Task: estimate the r2SCAN+rVV10 result for lone Ta atom on a substrate-free pristine 1H-WSe2 single layer (adsorption minimum, periodically repeated 81-atom sheet).
Answer: E_HOMO − E_vac (atom side) -4.31 eV and absolute LUMO level on the vacuum scale, atom side -3.72 eV

Task: estimate the r2SCAN+rVV10 result for single Rh atom on suspended single-layer 1T-HfSe2 with one V_Se in the top face (adsorbed state reached from the upper face, periodic substrate layer of 47 atoms) (remark: the spin state depends on the k-mesh).
Answer: E_HOMO − E_vac (atom side) -5.88 eV and absolute LUMO level on the vacuum scale, atom side -5.85 eV

Task: estimate the r2SCAN+rVV10 result for one Sc atom on a defect-free, freestanding hexagonal SiO2 bilayer (adsorption minimum, periodically repeated 84-atom sheet).
Answer: E_HOMO − E_vac (atom side) -2.77 eV and absolute LUMO level on the vacuum scale, atom side -2.31 eV

Q: What does r2SCAN+rVV10 give for Re adatom on free-standing 1H-WSe2 monolayer with a W monovacancy (adsorbed state reached from the upper face, periodic substrate layer of 80 atoms)?
A: The E_HOMO − E_vac (atom side) is -4.22 eV and the absolute LUMO level on the vacuum scale, atom side is -3.75 eV.

Q: What does r2SCAN+rVV10 give for one Sb atom on a free-standing trigonal-prismatic (1H) WSe2 monolayer with two adjacent Se top-bottom pairs missing (adsorption minimum, periodically repeated 77-atom sheet)?
A: The E_HOMO − E_vac (atom side) is -5.25 eV and the absolute LUMO level on the vacuum scale, atom side is -4.92 eV.

Task: estimate the r2SCAN+rVV10 result for a lone rhodium (Rh) atom on free-standing monolayer h-BN with a six-atom vacancy cluster forming one ring (adsorption minimum, periodically repeated 66-atom sheet).
Answer: E_HOMO − E_vac (atom side) -4.88 eV and absolute LUMO level on the vacuum scale, atom side -3.52 eV

Task: estimate the r2SCAN+rVV10 result for free-standing monolayer h-BN with a single B vacancy, at 2% biaxial tension (71-atom supercell of the sheet).
Answer: absolute HOMO level on the vacuum scale -6.12 eV and absolute LUMO level on the vacuum scale -4.80 eV

Task: estimate the HSE06+rVV10 on r2SCAN+rVV10 geometries result for one Cu atom on substrate-free monolayer 1H-WS2 with a W-centred vacancy including three of its first-shell S atoms (cut from the top face) (adsorbed state reached from the upper face, periodic substrate layer of 77 atoms).
Answer: E_HOMO − E_vac (atom side) -5.91 eV and absolute LUMO level on the vacuum scale, atom side -5.21 eV

Task: estimate the r2SCAN+rVV10 result for single Bi atom on freestanding h-BN monolayer with a 21.8° tilt grain boundary of pentagon-heptagon (5-7) pairs containing N-N bonds (adsorbed state reached from the upper face, periodic substrate layer of 96 atoms) (remark: the cell has a second, opposite boundary).
Answer: E_HOMO − E_vac (atom side) -5.39 eV and absolute LUMO level on the vacuum scale, atom side -2.87 eV

Task: estimate the r2SCAN+rVV10 result for one Bi atom on free-standing monolayer 1T-PtS2 with two S vacancies, one in each face and as close as they can be (where it lands, in a periodic sheet of 46 atoms).
Answer: E_HOMO − E_vac (atom side) -5.89 eV and absolute LUMO level on the vacuum scale, atom side -5.49 eV

Q: What does HSE06+rVV10 on r2SCAN+rVV10 geometries give for Cr adatom on free-standing 1H-MoTe2 monolayer with a Mo monovacancy (adsorption minimum, periodically repeated 62-atom sheet)?
A: The E_HOMO − E_vac (atom side) is -4.95 eV and the absolute LUMO level on the vacuum scale, atom side is -4.15 eV.

Q: What does HSE06+rVV10 on r2SCAN+rVV10 geometries give for one Ru atom on free-standing monolayer 1H-MoS2 with two S vacancies, one in each face and as close as they can be (where it lands, in a periodic sheet of 79 atoms)?
A: The E_HOMO − E_vac (atom side) is -5.88 eV and the absolute LUMO level on the vacuum scale, atom side is -4.38 eV.

Task: estimate the HSE06+rVV10 on r2SCAN+rVV10 geometries result for one Al atom on free-standing monolayer 1H-MoS2 with three empty S columns about one ring (where it lands, in a periodic sheet of 75 atoms).
Answer: E_HOMO − E_vac (atom side) -6.02 eV and absolute LUMO level on the vacuum scale, atom side -5.20 eV

Task: estimate the HSE06+rVV10 on r2SCAN+rVV10 geometries result for one Au atom on free-standing pristine monolayer h-BN, at 2% biaxial tension (where it lands, in a periodic sheet of 72 atoms).
Answer: E_HOMO − E_vac (atom side) -5.34 eV and absolute LUMO level on the vacuum scale, atom side -3.48 eV

Q: What does r2SCAN+rVV10 give for one Mn atom on unsupported monolayer h-BN with one missing N atom (adsorbed state reached from the upper face, periodic substrate layer of 71 atoms)?
A: The E_HOMO − E_vac (atom side) is -3.65 eV and the absolute LUMO level on the vacuum scale, atom side is -2.64 eV.

Q: What does HSE06+rVV10 on r2SCAN+rVV10 geometries give for a lone tungsten (W) atom on free-standing monolayer h-BN with a six-atom vacancy cluster forming one ring (adsorption minimum, periodically repeated 66-atom sheet)?
A: The E_HOMO − E_vac (atom side) is -5.40 eV and the absolute LUMO level on the vacuum scale, atom side is -3.49 eV.